Simulation summary

compound  space group  theory  result
Rb2CdPb  Cmcm  r2SCAN shifted to the HSE06 gap  real part of the refractive index for E ∥ a at 589 nm 2.05; n (E ∥ b, λ = 589 nm) 3.80; c-axis refractive index at 589 nm 4.01
TlGaSb2O8  Cmmm  r2SCAN shifted to the HSE06 gap  real part of the refractive index for E ∥ a at 589 nm 2.10; n (E ∥ b, λ = 589 nm) 2.06; c-axis refractive index at 589 nm 2.15
Rb2Hg(SeO3)2  R-3m  r2SCAN shifted to the HSE06 gap  ordinary index n_o at 589 nm (E ⊥ c) 1.91; c-axis refractive index at 589 nm 1.77
BaCa3Si10O6N12  P1  r2SCAN shifted to the HSE06 gap  real part of the refractive index at 589 nm with the electric field 55° off the a axis 1.88; RI at 589 nm (30° from the c axis) 1.89; real part of the refractive index at 589 nm with the electric field 37° off the a axis 1.91
C12H13N3O4S  P-1  r2SCAN+rVV10 shifted to the HSE06 gap  principal refractive index at 589 nm (4° from b) 1.79; real part of the refractive index at 589 nm with the electric field 37° off the a axis 1.87; RI at 589 nm (37° from the c axis) 2.12
CsKPtSe2  Imm2  r2SCAN+rVV10 shifted to the HSE06 gap  real part of the refractive index for E ∥ a at 589 nm 2.97; n (E ∥ b, λ = 589 nm) 2.55; c-axis refractive index at 589 nm 2.14
AcRh(AsO4)2  C2/m  r2SCAN shifted to the HSE06 gap  n (E ∥ b, λ = 589 nm) 1.92; real part of the refractive index for E ∥ a at 589 nm 1.93; index of refraction at 589 nm for light polarized perpendicular to the ab-plane 1.99
Nd3SbO7  Cmcm  r2SCAN shifted to the HSE06 gap  real part of the refractive index for E ∥ a at 589 nm 2.01; n (E ∥ b, λ = 589 nm) 1.99; c-axis refractive index at 589 nm 2.01
CsNbB2O6  Pmn21  r2SCAN shifted to the HSE06 gap  real part of the refractive index for E ∥ a at 589 nm 1.80; n (E ∥ b, λ = 589 nm) 1.82; c-axis refractive index at 589 nm 1.82
nickel ultraphosphate  P21/c  r2SCAN+U shifted to the HSE06 gap  RI at 589 nm (57° from the c axis) 1.59; n (E ∥ b, λ = 589 nm) 1.59; real part of the refractive index at 589 nm with the electric field 23° off the a axis 1.60
SrCa2BiN  P4/mmm  r2SCAN+rVV10 shifted to the HSE06 gap  ordinary index n_o at 589 nm (E ⊥ c) 3.41; c-axis refractive index at 589 nm 3.43
Pa2Np2S7  Cm  r2SCAN shifted to the HSE06 gap  n (E ∥ b, λ = 589 nm) 2.48; real part of the refractive index at 589 nm with the electric field 45° off the a axis 2.62; RI at 589 nm (15° from the c axis) 3.09
CeInTe2  R-3m  r2SCAN+rVV10 shifted to the HSE06 gap  ordinary index n_o at 589 nm (E ⊥ c) 3.88; c-axis refractive index at 589 nm 4.05
Ba(OH)Cl·4H2O  P-1  r2SCAN+rVV10 shifted to the HSE06 gap  principal refractive index at 589 nm (20° from b) 1.56; RI at 589 nm (29° from the c axis) 1.57; real part of the refractive index at 589 nm with the electric field 23° off the a axis 1.57
Li5CoCl8  Cmmm  r2SCAN+U shifted to the HSE06 gap  real part of the refractive index for E ∥ a at 589 nm 1.88; n (E ∥ b, λ = 589 nm) 1.88; c-axis refractive index at 589 nm 1.89
C10H8N14O10  P-1  r2SCAN+rVV10 shifted to the HSE06 gap  real part of the refractive index at 589 nm with the electric field 24° off the a axis 1.69; principal refractive index at 589 nm (9° from b) 1.99; RI at 589 nm (33° from the c axis) 2.07